DFT results

| crystal | symmetry | case | method | remark | specific surface energy [J/m²] |
|---|---|---|---|---|---|
| Hf2S | P63/mmc | (10-10) surface, 8.8 Å film | revPBE | doubtful: it includes the strain energy of another functional's geometry | 2.0 |
| HfTiSi2 | Pmn21 | (100) surface, 7.4 Å film | PBEsol | - | 2.1 |
| TaNbC2 | R-3m, rhombohedral | (11-20) slab, 9.4 Å film | PBE | doubtful: it includes the strain energy of another functional's geometry | 3.2 |
| TiPdSi2 | Pmc21 | (010) surface, 9.5 Å film | AM05 | doubtful: it includes the strain energy of another functional's geometry | 1.6 |